First-principles data

| Crystal | Symmetry | Case | Functional | Remark | Result |
|---|---|---|---|---|---|
| La3TiO4Cl5 | Pnma | -3% biaxial strain in the (100) plane | PBEsol | - | electron effective mass 2.13 m_e |
| LiGeBiTe3 | No. 156 | - | LDA | - | lowest optical phonon at the zone centre (negative if imaginary) 55.91 cm⁻¹ |
| MgPbSn2Se4 | No. 10 | applied [100]–[010] shear of +5.4% | HSE06 | - | energy relative to the unstrained cell 7.937 meV/atom; shear stress 1.554 GPa |
| Cd2SnCuO4 | Imm2 | - | MVS | - | density of states within about 0.2 eV of the Fermi level 0.302 states/eV per atom |
| Pb3Cd2S5 | No. 139 | (100) biaxial strain, ε = +1.5% | r²SCAN | - | volume 24.7 Å³/atom |
| C10H10Fe | No. 14 | - | r²SCAN | - | calculated band gap 3.05 eV |
| Fe5Pt4Ni | No. 47 | - | MS1 | doubtful: it includes the strain energy of another functional's geometry | formation energy -0.30 eV/atom |
| Ni4Cu5Sn3 | No. 156 | - | MACE-MPA-0 (machine-learned potential) | without LO-TO splitting | highest zone-center phonon 209 cm-1 |
| Rh7Tl | Fm-3m | - | PBEsol | - | bulk modulus 255 GPa |
| C14H24Si2 | No. 12 | - | HSE06+D3 | doubtful: two programs disagree under rVV10 | electron effective mass 2.33 m_e |
| YZnIn | No. 44 | - | PET-MAD-S 1.6 (machine-learned potential) | - | shear modulus (Hill average) 49.76 GPa; Young's modulus (Hill average) 118.6 GPa; Poisson's ratio (Hill average) 0.192; longitudinal speed of sound in a polycrystal 4.453 km/s; transverse speed of sound in a polycrystal 2.749 km/s; elastic Debye temperature 319.2 K |
| Ti2MoPd | No. 123 | - | MS1 | - | density of states within about 0.2 eV of the Fermi level 0.695 states/eV per atom; mean Fermi velocity 3.461 10⁵ m/s |
| A15 Zr3Au | - | - | MACE-MPA-0 (machine-learned potential) | - | formation energy -0.35 eV/atom |
| TaNbAsP | No. 8 | - | PBEsol | - | lowest optical phonon at the zone centre (negative if imaginary) 120.5 cm⁻¹ |
| V4Pd | No. 69 | at a pressure of 12 GPa | PBEsol | - | volume 12.6 Å³/atom |
| Ti4RuAu | No. 123 | uniaxial strain ∥ [001]: +3.6% | SCAN | doubtful | energy relative to the unstrained cell 8.371 meV/atom |